chromium tungsten oxide (CrWO4) (Cmmm), (111) slab, 2 O termination above CrW
functional: r²SCAN+U
mean of the two principal surface stresses (tension positive): 1.0 N/m

Cd4OS3 (Pmn21), N incorporated on the O sublattice
functional: r²SCAN with HSE06 band edges
unpaired electron count at charge 0: 1
unpaired electron count at charge -1: 0.00

CdSe (Fm-3m), (100) surface, ending in CdSe over CdSe
functional: r²SCAN
mean surface excess energy per unit area: 0.27 J/m2
mean surface stress (fxx + fyy)/2 (tension positive): 0.1 N/m

SnSrTeO6 (P312), F incorporated on the O sublattice
functional: r²SCAN with HSE06 band edges
luminescence band width at 300 K for capture of a hole by the defect with charge 0: 0.81 eV